Computed values

When Ba1 Mn3 O6 (#12) is calculated with DFT (r2SCAN), the net moment is 0.39 μB/atom.
When a (101) slab of Ca2 Mg1 Pt2 (#71) (top layer half a layer of Mg, then Ca) is calculated with DFT (r2SCAN), the work function is 2.99 eV.
We ran r²SCAN with HSE06 band edges on antisite Mo on the Nd sublattice (MoNd) in Br1 Mo1 Nd1 O4 (#2) (Wyckoff site 2i, x = 0.1, y = 0.36, z = 0.23) (remark: further charges may be stable) and found that its zero phonon line (electron capture at charge +1) is 1.90 eV, its relaxation energy (electron capture at charge +1) is 0.78 eV, its mean phonon energy (electron capture at charge +1) is 62 meV, its classical barrier to nonradiative capture (electron capture at charge +1) is 0.40 eV, its emission peak if radiative (electron capture at charge +1) is 1.12 eV and its emission width at 300 K (electron capture at charge +1) is 0.57 eV.
When Mo on W's site in 2H-WS2 (P63/mmc) is calculated with hybrid DFT (HSE06), the net spin moment (charge 0) is 0 μB.
When a neutral vacant O site (VO) in lithium orthogermanate (Li$_4$GeO$_4$) (#63) (Wyckoff position 8g (0.2, 0.54, 0.25), O-rich limit) is calculated with DFT (r2SCAN), the unrelaxed formation energy is 5.31 eV and the change of net moment is 0.0 μB.
We ran hybrid DFT (HSE06) on a La-for-Sr substitution (LaSr) in strontium gallate (SrGa$_2$O$_4$) (#4) (at (0.2, 0, 0.04), Wyckoff 2a) and found that its transition level above valence band (+1/0) is 4.75 eV and its transition level below conduction band (+1/0) is 0.06 eV.
When a B-for-Si substitution complexed with a B-for-Si substitution (BSi–BSi) in β-silicon nitride is calculated with hybrid DFT (HSE06) (remark: the host may rearrange around B_Si–B_Si(0)), the binding energy (positive if they attract) (B_Si(0) + B_Si(0) → B_Si–B_Si(0)) is 1.16 eV.
We ran r²SCAN+rVV10 with HSE06 band edges on a vacant Au site (VAu) in Al1 Au1 Se2 (#72) and found that its transition level above valence band (0/-1) is 0.07 eV and its transition level below conduction band (0/-1) is 1.97 eV.